Calculated properties

compound	system	functional	H-Br distance (forming bond) [Å]	H-Br Mayer bond order (forming bond)
MoBr4 + N2H4 → Mo(NH2NH)Br3 + HBr protolysis transition state in the gas phase	on the S = 1 surface	ωB97X-D3(BJ)	1.48	0.83